Compound, Symmetry, System, Functional, Remark, Result
PtS, P42/mmc, "P on S's site, in the growth that favours it most", r2SCAN with HSE06 band edges, further charges may be stable, energy of defect formation with the Fermi level at the gap centre 0.59 eV
chalcopyrite ZnSiAs₂, "I-42d, No. 122", "Cr-for-Zn substitution, growth conditions giving the lowest defect formation energy", r2SCAN with HSE06 band edges, -, energy of defect formation with the Fermi level at the gap centre 1.08 eV
InGaZnO₄ (indium gallium zinc oxide), "P2/m, No. 10", "Sn-for-Ga substitution next to the Ga vacancy, compositionally ordered alloy", PBE0, v_Ga can rearrange into a lower defect, pairing energy (positive = bound) for Sn_{Ga}⁺ + V_{Ga}³⁻ -> (Sn_{Ga}–V_{Ga})²⁻ 1.43 eV
CaHfS3, Pnma, Nb on Hf's site, r2SCAN with HSE06 band edges, further charges may be stable, charge-state transition level (+/0) referenced to the VBM 1.41 eV; charge-state transition level (+/0) under the CBM 0.93 eV; charge-state transition level (0/-) referenced to the VBM 1.80 eV; charge-state transition level (0/-) under the CBM 0.54 eV; charge-state transition level (-/2-) referenced to the VBM 2.19 eV; charge-state transition level (-/2-) under the CBM 0.15 eV
epsilon-Fe₅Al₈ (1 1 0) surface, -, Al termination above Fe₃Al₂, r²SCAN, -, surface energy σ 1.5 J m⁻²
BaAgAs (barium silver arsenide), "P6₃/mmc, No. 194", Ni-for-Ag substitution, r2SCAN+rVV10 with HSE06 band edges, -, FWHM at room temperature of the luminescence from electron capture by a centre of charge 0 0.24 eV
Cu₁₀Te₄S₁₃, "Cm, No. 8", "interstitial H atom, growth conditions giving the lowest defect formation energy", r2SCAN with HSE06 band edges, -, energy of defect formation with the Fermi level at the gap centre 1.01 eV
Co20Al3B6, Fm-3m, "neutral Al vacancy, site 4a at 0 0 0, Al-rich", r²SCAN, -, formation enthalpy 1.7 eV